According to r²SCAN+rVV10, CoLa5Sb2 (space group Pbam, No. 55) has a plasma frequency of 1.76 eV, a rms Fermi velocity of 2.22 ×10⁵ m/s, a resistivity times mean free path of 38.4 ×10⁻¹⁶ Ω m², a lowest plasma frequency of 1.21 eV, a highest plasma frequency of 2.09 eV and a resistivity times mean free path along best axis of 28.7 ×10⁻¹⁶ Ω m².
At the DFT (r2SCAN) level, manganese diboride (space group Pmmn, No. 59) shows a plasma frequency of 2.08 eV, a rms Fermi velocity of 2.44 ×10⁵ m/s, a resistivity times mean free path of 31.7 ×10⁻¹⁶ Ω m², a lowest plasma frequency of 1.96 eV, a highest plasma frequency of 2.26 eV and a resistivity times mean free path along best axis of 28.3 ×10⁻¹⁶ Ω m².
At the DFT (r2SCAN) level, Ag4AuSb (space group Pm) shows a plasma frequency of 5.87 eV, a rms Fermi velocity of 9.74 ×10⁵ m/s, a resistivity times mean free path of 14.7 ×10⁻¹⁶ Ω m², a lowest plasma frequency of 5.28 eV, a highest plasma frequency of 6.60 eV and a resistivity times mean free path along best axis of 12.0 ×10⁻¹⁶ Ω m².
At the DFT (r2SCAN) level, CrRu2 (space group Cm, No. 8) shows a plasma frequency of 3.10 eV, a rms Fermi velocity of 2.44 ×10⁵ m/s, a resistivity times mean free path of 13.8 ×10⁻¹⁶ Ω m², a lowest plasma frequency of 2.46 eV, a highest plasma frequency of 3.76 eV and a resistivity times mean free path along best axis of 9.35 ×10⁻¹⁶ Ω m².
At the r²SCAN+rVV10 level, Cu3Te4 (space group C2/m, No. 12) shows a plasma frequency of 4.02 eV, a rms Fermi velocity of 5.85 ×10⁵ m/s, a resistivity times mean free path of 19.2 ×10⁻¹⁶ Ω m², a lowest plasma frequency of 2.57 eV, a highest plasma frequency of 5.06 eV and a resistivity times mean free path along best axis of 13.1 ×10⁻¹⁶ Ω m².
At the r²SCAN+rVV10 level, CTe2Y3 (space group Immm, No. 71) shows a plasma frequency of 3.24 eV, a rms Fermi velocity of 5.24 ×10⁵ m/s, a resistivity times mean free path of 25.5 ×10⁻¹⁶ Ω m², a lowest plasma frequency of 1.87 eV, a highest plasma frequency of 3.78 eV and a resistivity times mean free path along best axis of 18.7 ×10⁻¹⁶ Ω m².
According to DFT (r2SCAN), Cu2NiPd2 (space group C2/m, No. 12) has a plasma frequency of 4.94 eV, a rms Fermi velocity of 4.63 ×10⁵ m/s, a resistivity times mean free path of 11.8 ×10⁻¹⁶ Ω m², a lowest plasma frequency of 4.67 eV, a highest plasma frequency of 5.19 eV and a resistivity times mean free path along best axis of 10.7 ×10⁻¹⁶ Ω m².
According to DFT (r2SCAN), NSc2Sn (space group R-3m, No. 166) has a plasma frequency of 3.82 eV, a rms Fermi velocity of 5.93 ×10⁵ m/s, a resistivity times mean free path of 20.9 ×10⁻¹⁶ Ω m², a lowest plasma frequency of 1.87 eV, a highest plasma frequency of 4.48 eV and a resistivity times mean free path along best axis of 15.5 ×10⁻¹⁶ Ω m².
At the r²SCAN+rVV10 level, CaAuSb (space group R3m) shows a plasma frequency of 1.79 eV, a rms Fermi velocity of 4.18 ×10⁵ m/s, a resistivity times mean free path of 68.6 ×10⁻¹⁶ Ω m², a lowest plasma frequency of 1.41 eV, a highest plasma frequency of 1.95 eV and a resistivity times mean free path along best axis of 59.9 ×10⁻¹⁶ Ω m².
At the DFT (r2SCAN) level, CuRh2Ti (space group Pmmn, No. 59) shows a plasma frequency of 4.20 eV, a rms Fermi velocity of 3.53 ×10⁵ m/s, a resistivity times mean free path of 10.7 ×10⁻¹⁶ Ω m², a lowest plasma frequency of 4.02 eV, a highest plasma frequency of 4.30 eV and a resistivity times mean free path along best axis of 10.3 ×10⁻¹⁶ Ω m².
According to DFT (r2SCAN), GaNiZr4 (space group I422, No. 97) has a plasma frequency of 2.77 eV, a rms Fermi velocity of 2.19 ×10⁵ m/s, a resistivity times mean free path of 16.2 ×10⁻¹⁶ Ω m², a lowest plasma frequency of 2.41 eV, a highest plasma frequency of 3.38 eV and a resistivity times mean free path along best axis of 12.3 ×10⁻¹⁶ Ω m².
According to DFT (r2SCAN), IrLuO6Ra2 (space group Fm-3m, No. 225) has a plasma frequency of 1.54 eV, a rms Fermi velocity of 2.03 ×10⁵ m/s, a resistivity times mean free path of 46.7 ×10⁻¹⁶ Ω m² and a spin polarisation of current of -100 %.
At the DFT (r2SCAN) level, Cu5LaZn7 (space group Imm2, No. 44) shows a plasma frequency of 4.55 eV, a rms Fermi velocity of 5.04 ×10⁵ m/s, a resistivity times mean free path of 12.7 ×10⁻¹⁶ Ω m², a lowest plasma frequency of 4.19 eV, a highest plasma frequency of 4.75 eV and a resistivity times mean free path along best axis of 11.7 ×10⁻¹⁶ Ω m².
At the DFT (r2SCAN) level, Ca2Pd3Au (space group R-3m) shows a plasma frequency of 4.26 eV, a rms Fermi velocity of 5.94 ×10⁵ m/s, a resistivity times mean free path of 17.2 ×10⁻¹⁶ Ω m², a lowest plasma frequency of 3.90 eV, a highest plasma frequency of 4.89 eV and a resistivity times mean free path along best axis of 13.7 ×10⁻¹⁶ Ω m².
According to DFT (r2SCAN), Ca2Ga3Ge (space group Cm, No. 8) has a plasma frequency of 3.59 eV, a rms Fermi velocity of 5.53 ×10⁵ m/s, a resistivity times mean free path of 22.5 ×10⁻¹⁶ Ω m², a lowest plasma frequency of 3.02 eV, a highest plasma frequency of 4.06 eV and a resistivity times mean free path along best axis of 18.9 ×10⁻¹⁶ Ω m².
According to r²SCAN+rVV10, La2BeSb4 (space group P-4m2) has a plasma frequency of 4.48 eV, a rms Fermi velocity of 8.04 ×10⁵ m/s, a resistivity times mean free path of 23.8 ×10⁻¹⁶ Ω m², a lowest plasma frequency of 1.67 eV, a highest plasma frequency of 5.36 eV and a resistivity times mean free path along best axis of 17.8 ×10⁻¹⁶ Ω m².